| crystal | space group | method | heat of formation [eV per atom] |
|---|---|---|---|
| TiWB2 | Pmc21, #26 | r2SCAN+SOC | -0.8 |
| Hf4Bi2SbP | P-3m1 | MACE-MPA-0 (machine-learned potential) | -0.5 |